Formula, System, Method, Remark, Energy of the molecule beside the bond before it reacts (relative to the free gas and the empty glass) [eV]
vitreous InGaZnO4, "reaction Zn-O + H2 → Zn-H + H-O of one molecule with one Zn-O bond, for one 2.06 Å bond taken as typical, with O (coordinated to 2 Zn and 2 In, at 84°, 115° and 138° to the bond) displaced from the attacked Zn (5-fold coordinated by O)", rev-vdW-DF2 on r²SCAN+rVV10 geometries, not checked against measurements; a learned potential made the glass; the search is unsure in glasses with a metal, 0.63
vitreous GeSe, "reaction Ge-Se + HF → Ge-F + H-Se of one molecule with one Ge-Se bond, one scissile bond of 2.55 Å selected for a low-lying transition state, with 2 Se around the target Ge and 2 Ge around the leaving Se, whose other bond is at 107° to it", r²SCAN on r²SCAN+rVV10 geometries, not checked against measurements; a learned potential made the glass, -0.21